compound & symmetry & functional & resistivity times mean free path, ρλ (in the basal plane) [10⁻¹⁶ Ω m²] & resistivity times mean free path, ρλ (along c) [10⁻¹⁶ Ω m²] & Poisson's ratio (Hill average) & longitudinal speed of sound in a polycrystal [km/s] & transverse speed of sound in a polycrystal [km/s] & elastic Debye temperature [K] \\
\hline
HfTi2N3 & I4/mmm & r2SCAN & 6.072 & 23.07 & 0.233 & 7.829 & 4.620 & 699.5 \\